chalcopyrite CuBSe2 (space group I-42d), Fe substituting for Cu, 1 in 8
functional: HSE06
remark: doubtful: it includes the strain energy of another functional's geometry
substitution energy: 0.43 eV

La$_{4}$Pt (space group I4/m, tetragonal), zinc substitutional on platinum (Zn$_\text{Pt}$), 1 out of 5
functional: HSE06
substitution energy: 1.70 eV

BaGeIr (space group P4/nmm, tetragonal), arsenic substitutional on germanium (As$_\text{Ge}$), 1 out of 16
functional: r2SCAN
substitution energy: -0.43 eV

wurtzite magnesium selenide (space group P6$_{3}$mc, hexagonal), chlorine substitutional on selenium (Cl$_\text{Se}$), 1 out of 18
functional: MACE-MPA-0 (machine-learned potential)
substitution energy: 0.05 eV

As$_{3}$CV$_{5}$ (space group P6$_{3}$/mcm, hexagonal), molybdenum substitutional on vanadium (Mo$_\text{V}$) (8-fold site), 1 out of 20
functional: BEEF-vdW
substitution energy: 0.94 eV

NbSe$_{8}$TaW$_{2}$ (space group P3m1, trigonal), indium substitutional on tungsten (In$_\text{W}$) (site 2 of 2), 1 out of 8
functional: r2SCAN+SOC
remark: doubtful: it includes the strain energy of another functional's geometry
substitution energy: 3.42 eV

ordered Hg$_{0.5}$Zn$_{0.5}$Te (space group P3m1, trigonal), chlorine substitutional on tellurium (Cl$_\text{Te}$) (next to 4 Hg), 1 out of 16
functional: r2SCAN
substitution energy: 0.15 eV

Ge$_{4}$Si$_{3}$Sn$_{5}$ (space group Cm, monoclinic), thallium substitutional on tin (Tl$_\text{Sn}$) (next to 1 Ge and 3 Sn), 1 out of 15
functional: LDA
remark: doubtful: it includes the strain energy of another functional's geometry
substitution energy: 0.58 eV